DFT results

Q: What does DFT-r2SCAN give for Ni₂LaSiH (Cmcm)?
A: The formation energy is -0.7 eV/atom.

Task: estimate the r2SCAN+U result for UAg₂Br₆ (R-3).
Answer: formation energy -1.1 eV/atom

Q: What does r2SCAN+rVV10 give for AuAgLi₂I₄ (I-42m)?
A: The formation energy is -0.7 eV/atom.

Task: estimate the DFT-r2SCAN result for OsFr₃O₄ (I4/mmm).
Answer: formation energy -1.4 eV/atom

Q: What does DFT-r2SCAN give for Mo₂LuKO₈ (Pbcn)?
A: The formation energy is -2.6 eV/atom.

Q: What does r2SCAN+rVV10 give for C₄H₇N₅O (P-1)?
A: The formation energy is -0.2 eV/atom.

Task: estimate the r2SCAN+U result for FeCuAg₂F₇ (C2/c).
Answer: formation energy -1.9 eV/atom

Task: estimate the r2SCAN+U result for Mn2ZrF8 (C2/m).
Answer: formation energy -3.4 eV/atom

Q: What does DFT-r2SCAN give for Ca2Ga (Pnma)?
A: The formation energy is -0.4 eV/atom.

Task: estimate the r2SCAN+rVV10 result for C₂₄H₁₈Cl₂N₂PdS₂ (P-1).
Answer: formation energy 0.0 eV/atom

Task: estimate the r2SCAN+U result for Hg₂CuCaF₈ (P-1).
Answer: formation energy -2.3 eV/atom

Task: estimate the DFT-r2SCAN result for YOsPO (P4/nmm).
Answer: formation energy -2.1 eV/atom

Task: estimate the DFT-r2SCAN result for In₄Ag₂Y₃ (C2/m).
Answer: formation energy -0.5 eV/atom

Q: What does DFT-r2SCAN give for InMg₂Y₃ (P-3m1)?
A: The formation energy is -0.3 eV/atom.

Q: What does DFT-r2SCAN give for Ga₃Rh₄ScLa₂ (P-4m2)?
A: The formation energy is -0.9 eV/atom.

Q: What does DFT-r2SCAN give for Rh₂Mg₃ (P4/mbm)?
A: The formation energy is -0.4 eV/atom.

Q: What does r2SCAN+rVV10 give for SeI2Br6 (C2/c)?
A: The formation energy is 0.0 eV/atom.

Q: What does DFT-r2SCAN give for VNdGe₃ (P6₃/mmc)?
A: The formation energy is -0.6 eV/atom.

Q: What does DFT-r2SCAN give for GaV₂Ta (P4/mmm)?
A: The formation energy is -0.2 eV/atom.

Task: estimate the DFT-r2SCAN result for PtAu2 (R-3m).
Answer: formation energy 0.0 eV/atom

Q: What does DFT-r2SCAN give for Al₅Ni₆Mn (Cmmm)?
A: The formation energy is -0.6 eV/atom.

Task: estimate the DFT-r2SCAN result for ScMgHf (P4/nmm).
Answer: formation energy 0.0 eV/atom

Task: estimate the DFT-r2SCAN result for L21 InAg₂La.
Answer: formation energy -0.4 eV/atom

Q: What does DFT-r2SCAN give for SnIn₂Mg₅ (Immm)?
A: The formation energy is -0.1 eV/atom.

Q: What does r2SCAN+U give for TlFe₃C₄O₁₂ (C2)?
A: The formation energy is -1.5 eV/atom.

Q: What does DFT-r2SCAN give for Sc12Co5Sn (Immm)?
A: The formation energy is -0.3 eV/atom.

Q: What does DFT-r2SCAN give for MgPt3Ga2 (P6/mmm)?
A: The formation energy is -0.7 eV/atom.

Q: What does DFT-r2SCAN give for Cu₄Mg₃ (I4/mmm)?
A: The formation energy is 0.0 eV/atom.

Q: What does r2SCAN+U give for lithiophilite (MnLiPO₄)?
A: The formation energy is -2.5 eV/atom.

Q: What does DFT-r2SCAN give for Ga₃Ti₄Sc₂N₃ (C2/c)?
A: The formation energy is -1.4 eV/atom.

Task: estimate the DFT-r2SCAN result for WScC₂ (R-3m).
Answer: formation energy -0.5 eV/atom

Q: What does r2SCAN+U give for TaMnO₄ (C2/m)?
A: The formation energy is -2.7 eV/atom.